Simulation summary

Crystal, Space group, Theory, Result
La6Al2SiS14, P3, DFT (r2SCAN), B/G ratio 1.96; longitudinal wave velocity 4.99 km/s; transverse speed of sound 2.75 km/s; Debye velocity 3.07 km/s; θ_D 319 K; lower limit of lattice thermal conductivity 0.71 W/(m·K)
Rb2NaCrBr6, Fm-3m, r²SCAN+U+rVV10 shifted to the HSE06 gap, static refractive index n(0) 1.85; electronic part of the relative permittivity (ε_el) 3.44; n at 589 nm 1.93; V-number 14; direct optical absorption onset E_onset at 1 μm⁻¹ 3.25 eV; theoretical onset energy in excess of the band gap E_g 0.52 eV
Y2Au4Al3, Cmce, DFT (r2SCAN), minimum Au–Al interatomic distance 2.57 angstrom; minimum Y–Au interatomic distance 3.09 angstrom
Ti3MnC2As2, P3m1, DFT (r2SCAN), mean Ti Bader volume 8.9 Å3; mean Mn Bader volume 9.2 Å3; mean C Bader volume 12.9 Å3; mean As Bader volume 20.3 Å3
Li2CaCdSb2, Pmc2_1, DFT (r2SCAN), n(Cd 4d) per atom summed over filled states 10; mean energy of the filled cadmium 4d states measured from the valence band edge -9.19 eV; n(Sb 5s) per atom summed over filled states 1.7; mean energy of the filled antimony 5s states measured from the valence band edge -9.07 eV; n(Sb 5p) per atom summed over filled states 4.8; mean energy of the filled antimony 5p states measured from the valence band edge -2.02 eV
La3AsP2, I4/mmm, r²SCAN+rVV10, total solar absorptance of an opaque surface 66 %; T_vis of a 10 nm film 48 %; hyperbolic spectral bandwidth Δ(ħω) 0.00 eV; average interband dielectric loss factor ε″ over the 800–2500 nm band 9.3
Pd4As, P-421c, DFT (r2SCAN), colour parameter L* 80; redness (a*) -1; CIELAB yellow-blue coordinate b* 8; CIELAB chroma C* 8
Ti2Rh, Cmcm, DFT (r2SCAN), avg. Bader charge (Ti) 0.90 e; avg. Bader charge (Rh) -1.79 e